{"compound": "bare Mo(110) vs. amorphous Si3N4 (4.3 nm⁻² NH2, 4.3 nm⁻² NH)", "system": "initial uptake of Mo(CO)6 after the inhibitor butanoic acid (100 Pa; a full layer wherever it stays), precursor gas at 10 Pa", "method": "transition-state theory on rev-vdW-DF2//r²SCAN+rVV10 (no better than guessing on published processes)", "remark": "this method missed its lab check on sticking probabilities; first steps on ideal surfaces, not a film's selectivity; one patch of a glass that a learned potential made; the slab has a lower form; this approach missed its lab check on selectivity; uptake on Mo(110) is rough", "log10 of the uptake selectivity for Mo(110) over Si3N4 (ratio of rates) at 150 °C": -8.1, "log10 of the uptake selectivity for Mo(110) over Si3N4 (ratio of rates) at 250 °C": -7.2}